Calculated properties

DD-RSH-CAM with spin-orbit coupling predicts that LaLuO3 (R3c, no. 161) has a theoretical band gap E_g of 6.96 eV. In experiments on LaLuO3 (perovskite, Pnma), the optical gap is 5.6 eV.
r2SCAN gives Mn4NbS8 (Cm, no. 8) a theoretical band gap E_g of 0.10 eV.
HSEsol gives Mg2SeS (R-3m) a theoretical band gap E_g of 2.88 eV.
HSE06 predicts that Rb2InGaH4 (C2/m, no. 12) has a theoretical band gap E_g of 1.50 eV.
HSEsol gives zinc-blende GaSb (F-43m) a theoretical band gap E_g of 0.89 eV. Experimentally, GaSb (F-43m) has a band gap of 0.68 eV (zinc-blende, direct).
HSE06 predicts that TlLuF4 (Pnma) has a theoretical band gap E_g of 3.88 eV.
HSE06 predicts that Li2AgSb (Fm-3m, no. 225) has a theoretical band gap E_g of 0.00 eV.
r2SCAN predicts that BaS (P63/mmc, no. 194) has a theoretical band gap E_g of 2.80 eV. Experimentally, BaS (NaCl type, Fm-3m) has a band gap of 3.81 eV (single crystal, 2 K, indirect, X conduction band to Γ valence band).
HSE06 gives CsAuSb (Cmce, no. 64) a theoretical band gap E_g of 1.14 eV.
r2SCAN gives HoAuCd (P-62m, no. 189) (remark: 4f levels left out) a theoretical band gap E_g of 0.00 eV.
r²SCAN0 gives Cs3NaLiF5 (I4mm) a theoretical band gap E_g of 8.90 eV.
HSE06 gives NaHgCl3 (Pnma, no. 62) a theoretical band gap E_g of 3.96 eV.
an optimally tuned hybrid with spin-orbit coupling gives SnI2F2 (R3, no. 146) a theoretical band gap E_g of 2.63 eV.
HSE06 predicts that CsIrF4 (P4/mbm, no. 127) has a theoretical band gap E_g of 2.76 eV.
HSE06 gives CsYHgTe3 (Cmcm, no. 63) a theoretical band gap E_g of 1.74 eV.
GW (G0W0 from r²SCAN) gives double perovskite La2MgTiO6 (start: r²SCAN) a theoretical band gap E_g of 5.54 eV.